B2 CdCa | rVV10 (remark: doubtful: it includes the strain energy of another functional's geometry) | total-energy difference E − E_Pnma: -64.54 meV atom⁻¹
C₈H₁₀N₂O₆ (P1, no. 1) | GW (G₀W₀@HSE06) | calculated band-gap energy: 6.5 eV